First-principles data

Crystal & Symmetry & Theory & E$_{form}$ [eV per atom] \\
\hline
Cs2NaGdH2F4 & P-3m1 & DFT-HSE06 & -2.37 \\
hexagonal SrZr$_{2}$N$_{3}$ & P6$_{3}$mc, no. 186 & DFT-r2SCAN & -1.63 \\
triclinic Tb$_{14}$As$_{4}$Se$_{15}$ & P1, no. 1 & r²SCAN+rVV10 & -2.09 \\
cubic PrRhTe & F$\bar{4}$3m, no. 216 & r²SCAN+rVV10 & -1.21 \\
trigonal Ba$_{4}$Zr$_{4}$Al$_{14}$Te & P$\bar{3}$m1, no. 164 & DFT-r2SCAN & -0.52 \\
GaVO4 & I-4 & r²SCAN+U & -2.22 \\
orthorhombic Rh$_{2}$(TeO$_{3}$)$_{3}$ & Pnma, no. 62 & DFT-r2SCAN & -0.97 \\
triclinic PtHf$_{7}$V$_{8}$W$_{4}$O$_{48}$ & P1, no. 1 & DFT-r2SCAN & -2.77 \\
orthorhombic Ca$_{2}$CdO$_{3}$ & Cmcm, no. 63 & DFT-r2SCAN & -2.49 \\
Co15Ge4Si26 & C2/m & DFT-r2SCAN & -0.34 \\
tetragonal CaCu$_{2}$(BO$_{3}$)$_{2}$ & I$\bar{4}$2m, no. 121 & DFT-r2SCAN & -2.09 \\
orthorhombic BeAlGeN$_{3}$ & Cmc2$_{1}$, no. 36 & DFT-r2SCAN & -1.01 \\